{"formula": "FeTaNb2Se10", "sg": "Pm", "xc": "r2SCAN+rVV10", "Fe 3d PDOS per atom integrated over occupied states": 6.5, "centroid of the occupied Fe 3d PDOS (EF = 0) [eV]": -2.77, "Ta 5d PDOS per atom integrated over occupied states": 3.9, "Nb 4d PDOS per atom integrated over occupied states": 4.0, "Se 4p PDOS per atom integrated over occupied states": 4.3, "centroid of the occupied Se 4p PDOS (EF = 0) [eV]": -3.66}
{"formula": "AgAu6Zn5", "sg": "Cmmm", "xc": "r²SCAN", "Ag 4d PDOS per atom integrated over occupied states": 9.9, "centroid of the occupied Ag 4d PDOS (EF = 0) [eV]": -4.89, "Au 5d PDOS per atom integrated over occupied states": 9.8, "centroid of the occupied Au 5d PDOS (EF = 0) [eV]": -4.97, "Zn 3d PDOS per atom integrated over occupied states": 10, "centroid of the occupied Zn 3d PDOS (EF = 0) [eV]": -7.83}
{"formula": "LaPt4P6", "sg": "C2/c", "xc": "r²SCAN", "P 3p PDOS per atom integrated over occupied states": 3.5, "centroid of the occupied P 3p PDOS (EF = 0) [eV]": -5.10}
{"formula": "Li2CaMnI6", "sg": "R3", "xc": "r2SCAN+U+rVV10", "Mn 3d PDOS per atom integrated over occupied states": 5.3, "barycentre of the filled part of the Mn 3d band referenced to the valence band edge Ev [eV]": -3.70, "I 5p PDOS per atom integrated over occupied states": 5.6, "barycentre of the filled part of the I 5p band referenced to the valence band edge Ev [eV]": -1.42}
{"formula": "PdPt5Sb2", "sg": "Pbam", "xc": "r²SCAN", "Pd 4d PDOS per atom integrated over occupied states": 9.3, "centroid of the occupied Pd 4d PDOS (EF = 0) [eV]": -3.29, "Pt 5d PDOS per atom integrated over occupied states": 9.1, "centroid of the occupied Pt 5d PDOS (EF = 0) [eV]": -3.45, "Sb 5s PDOS per atom integrated over occupied states": 1.6, "centroid of the occupied Sb 5s PDOS (EF = 0) [eV]": -10.45}
{"formula": "La6AgGa", "sg": "I4/mmm", "xc": "r²SCAN", "Ga 4s PDOS per atom integrated over occupied states": 1.2, "centroid of the occupied Ga 4s PDOS (EF = 0) [eV]": -5.92, "Ga 4p PDOS per atom integrated over occupied states": 2.1, "centroid of the occupied Ga 4p PDOS (EF = 0) [eV]": -1.34}
{"formula": "FeCoGa2", "sg": "P4/mmm", "xc": "r²SCAN", "Ga 4p PDOS per atom integrated over occupied states": 2.4, "centroid of the occupied Ga 4p PDOS (EF = 0) [eV]": -4.58}
{"formula": "Ni2IrPdSi2", "sg": "P4mm", "xc": "r²SCAN", "Si 3p PDOS per atom integrated over occupied states": 2.9, "centroid of the occupied Si 3p PDOS (EF = 0) [eV]": -4.82}
{"formula": "RhIrGaAl", "sg": "F-43m", "xc": "r²SCAN", "Rh 4d PDOS per atom integrated over occupied states": 8.4, "centroid of the occupied Rh 4d PDOS (EF = 0) [eV]": -3.59, "Ir 5d PDOS per atom integrated over occupied states": 8.2, "centroid of the occupied Ir 5d PDOS (EF = 0) [eV]": -3.81, "Ga 4s PDOS per atom integrated over occupied states": 0.9, "centroid of the occupied Ga 4s PDOS (EF = 0) [eV]": -8.89}
{"formula": "BaSn2O3", "sg": "Cmcm", "xc": "r²SCAN", "Ba 5p PDOS per atom integrated over occupied states": 5.9, "barycentre of the filled part of the Ba 5p band referenced to the valence band edge Ev [eV]": -12.35, "Sn 5s PDOS per atom integrated over occupied states": 1.4, "barycentre of the filled part of the Sn 5s band referenced to the valence band edge Ev [eV]": -5.11, "Sn 5p PDOS per atom integrated over occupied states": 1.4, "barycentre of the filled part of the Sn 5p band referenced to the valence band edge Ev [eV]": -3.18}
{"formula": "Y2AgAu", "sg": "Fm-3m", "xc": "r²SCAN", "Y 4d PDOS per atom integrated over occupied states": 2.1, "centroid of the occupied Y 4d PDOS (EF = 0) [eV]": -2.27, "Ag 4d PDOS per atom integrated over occupied states": 9.7, "centroid of the occupied Ag 4d PDOS (EF = 0) [eV]": -5.32, "Au 5d PDOS per atom integrated over occupied states": 9.6, "centroid of the occupied Au 5d PDOS (EF = 0) [eV]": -5.01}
{"formula": "MnPd14In", "sg": "P4/mmm", "xc": "r²SCAN", "Mn 3d PDOS per atom integrated over occupied states": 5.4, "centroid of the occupied Mn 3d PDOS (EF = 0) [eV]": -2.95, "Pd 4d PDOS per atom integrated over occupied states": 9.3, "centroid of the occupied Pd 4d PDOS (EF = 0) [eV]": -2.51, "In 5s PDOS per atom integrated over occupied states": 1.1, "centroid of the occupied In 5s PDOS (EF = 0) [eV]": -6.52}
{"formula": "La6Zn2Ga", "sg": "Fmmm", "xc": "r²SCAN", "La 5d PDOS per atom integrated over occupied states": 2.4, "centroid of the occupied La 5d PDOS (EF = 0) [eV]": -1.28, "La 4f PDOS per atom integrated over occupied states": 0.1, "centroid of the occupied La 4f PDOS (EF = 0) [eV]": -0.81, "Zn 3d PDOS per atom integrated over occupied states": 9.9, "centroid of the occupied Zn 3d PDOS (EF = 0) [eV]": -7.21}
{"formula": "MnGeTeO6", "sg": "P312", "xc": "r2SCAN+U", "Mn 3d PDOS per atom integrated over occupied states": 5.1, "barycentre of the filled part of the Mn 3d band referenced to the valence band edge Ev [eV]": -1.88, "Ge 4s PDOS per atom integrated over occupied states": 0.6, "barycentre of the filled part of the Ge 4s band referenced to the valence band edge Ev [eV]": -8.42, "Ge 4p PDOS per atom integrated over occupied states": 0.9, "barycentre of the filled part of the Ge 4p band referenced to the valence band edge Ev [eV]": -5.43}
{"formula": "RbLuCuTe3", "sg": "Cmcm", "xc": "r2SCAN+rVV10", "Rb 4p PDOS per atom integrated over occupied states": 6.0, "centroid of the occupied Rb 4p PDOS (EF = 0) [eV]": -11.08, "Lu 5d PDOS per atom integrated over occupied states": 2.1, "Lu 4f PDOS per atom integrated over occupied states": 14, "centroid of the occupied Lu 4f PDOS (EF = 0) [eV]": -4.61, "Cu 3d PDOS per atom integrated over occupied states": 9.7}
{"formula": "EuZnPH", "sg": "P63mc", "xc": "r²SCAN", "Eu 5d PDOS per atom integrated over occupied states": 1.7, "Eu 4f PDOS per atom integrated over occupied states": 6.9, "centroid of the occupied Eu 4f PDOS (EF = 0) [eV]": -0.29, "Zn 3d PDOS per atom integrated over occupied states": 9.9, "centroid of the occupied Zn 3d PDOS (EF = 0) [eV]": -8.09, "P 3p PDOS per atom integrated over occupied states": 4.2}
{"formula": "Cs2BaThSe4", "sg": "P2/m", "xc": "r2SCAN+rVV10", "Cs 5p PDOS per atom integrated over occupied states": 6.0, "barycentre of the filled part of the Cs 5p band referenced to the valence band edge Ev [eV]": -8.07, "Ba 5p PDOS per atom integrated over occupied states": 6.0, "barycentre of the filled part of the Ba 5p band referenced to the valence band edge Ev [eV]": -11.85, "Th 6d PDOS per atom integrated over occupied states": 2.2, "Th 5f PDOS per atom integrated over occupied states": 0.6}
{"formula": "Y3CuZn", "sg": "Cmcm", "xc": "r²SCAN", "Y 4d PDOS per atom integrated over occupied states": 2.3, "centroid of the occupied Y 4d PDOS (EF = 0) [eV]": -1.55, "Cu 3d PDOS per atom integrated over occupied states": 9.7, "centroid of the occupied Cu 3d PDOS (EF = 0) [eV]": -3.08, "Zn 3d PDOS per atom integrated over occupied states": 9.9, "centroid of the occupied Zn 3d PDOS (EF = 0) [eV]": -7.31}
{"formula": "Ba8Ta7O24", "sg": "P3m1", "xc": "r²SCAN", "Ba 5p PDOS per atom integrated over occupied states": 5.9, "centroid of the occupied Ba 5p PDOS (EF = 0) [eV]": -14.03, "Ta 5d PDOS per atom integrated over occupied states": 2.5, "centroid of the occupied Ta 5d PDOS (EF = 0) [eV]": -6.46, "O 2p PDOS per atom integrated over occupied states": 5.0, "centroid of the occupied O 2p PDOS (EF = 0) [eV]": -5.65}
{"formula": "Ag3Ni2PtO6", "sg": "C2/m", "xc": "r2SCAN+U", "O 2p PDOS per atom integrated over occupied states": 5.0, "centroid of the occupied O 2p PDOS (EF = 0) [eV]": -3.93}
{"formula": "Li2Tl3InI6", "sg": "C2/m", "xc": "r2SCAN+rVV10", "Tl 6s PDOS per atom integrated over occupied states": 2.0, "barycentre of the filled part of the Tl 6s band referenced to the valence band edge Ev [eV]": -4.93, "Tl 6p PDOS per atom integrated over occupied states": 1.0, "In 5s PDOS per atom integrated over occupied states": 1.9, "barycentre of the filled part of the In 5s band referenced to the valence band edge Ev [eV]": -3.01, "In 5p PDOS per atom integrated over occupied states": 1.0}
{"formula": "Cs3Ca2CdF9", "sg": "P-3m1", "xc": "r²SCAN", "Cs 5p PDOS per atom integrated over occupied states": 5.9, "barycentre of the filled part of the Cs 5p band referenced to the valence band edge Ev [eV]": -4.57, "Cd 4d PDOS per atom integrated over occupied states": 10, "barycentre of the filled part of the Cd 4d band referenced to the valence band edge Ev [eV]": -4.44, "F 2p PDOS per atom integrated over occupied states": 5.8, "barycentre of the filled part of the F 2p band referenced to the valence band edge Ev [eV]": -0.94}
{"formula": "ZnTiO3 (zinc metatitanate)", "sg": "P-1", "xc": "r²SCAN", "Zn 3d PDOS per atom integrated over occupied states": 9.9, "barycentre of the filled part of the Zn 3d band referenced to the valence band edge Ev [eV]": -4.15, "Ti 3d PDOS per atom integrated over occupied states": 2.0, "barycentre of the filled part of the Ti 3d band referenced to the valence band edge Ev [eV]": -2.81, "O 2p PDOS per atom integrated over occupied states": 5.0, "barycentre of the filled part of the O 2p band referenced to the valence band edge Ev [eV]": -2.21}
{"formula": "Zr2InSb3", "sg": "P-4m2", "xc": "r²SCAN", "Zr 4d PDOS per atom integrated over occupied states": 3.2, "centroid of the occupied Zr 4d PDOS (EF = 0) [eV]": -1.95, "In 5s PDOS per atom integrated over occupied states": 1.2, "centroid of the occupied In 5s PDOS (EF = 0) [eV]": -5.94, "In 5p PDOS per atom integrated over occupied states": 2.1, "Sb 5s PDOS per atom integrated over occupied states": 1.6}